Computed values

Pd₃AuBi₆Sb₂(0001) [R3̄, #148], 11.9 Å slab by MS-B86bl → workfunction 4.04 eV
WReS₂Se₂ [Cm, #8], 2D sheet, 1L by r²SCAN+rVV10 → absorptance of the freestanding film at 589 nm 4.644 %, absorptance of the freestanding film at 193 nm 14.97 %
sodalite-type Cd₄Al₆O₁₂Te, lead substituting for aluminum, 1 in every 12 substituted by mBEEF (remark: doubtful: it includes the strain energy of another functional's geometry) → substitution energy E_sub 7.57 eV
Pt3CuAl6 [P3m1], (11-20) surface, 8.4 Å film by optB88-vdW → workfunction 4.76 eV